## ZrSiO4 [I41/amd], Se on O's site
DD-RSH-CAM results
remark: this charge state isn't settled
distance from the Se atom to its nearest neighbour, Si (charge 0): 2.10 Å
displacement of the Se atom from the lattice site (charge 0): 0.38 Å
distance from the Se atom to its nearest neighbour, Zr (charge -2): 2.44 Å
displacement of the Se atom from the lattice site (charge -2): 0.30 Å